{"formula": "Co2 Cr1 Ni2", "sg": "C2/m, no. 12", "xc": "LDA (VWN)", "remark": "doubtful: it includes the strain energy of another functional's geometry", "energy of mixing ΔE_mix (reference states: CrCo4 and CrNi4, both in space group I4/m) [meV atom⁻¹]": 34.36}